Calculated properties

Calculations on the neutral Va_Zn defect (site 2 of 3) in tetragonal Zn₆CdPbSe₈ (space group P4̄2m) (32-atom supercell, elemental reference states) with r2SCAN+SOC (remark: doubtful: it includes the strain energy of another functional's geometry) yield an energy of formation of 1.78 eV.
With r²SCAN, we obtain for the neutral Mg_Pt defect in orthorhombic Bi₃Pt₂Mg₈ (space group Cmmm) (26-atom supercell, elemental reference states) an energy of formation of 3.36 eV.
With PET-OMAD-S (machine-learned potential), we obtain for the neutral Pt_B defect in trigonal Pt₈CaSrB₂ (space group P3̄1m) (36-atom supercell, elemental reference states) an energy of formation of 3.47 eV.
With mBEEF, we obtain for the neutral Liᵢ defect in trigonal CdAg₃RbC₆N₆ (space group P312) (34-atom supercell, elemental reference states) (remark: doubtful: it includes the strain energy of another functional's geometry) an energy of formation of -0.25 eV.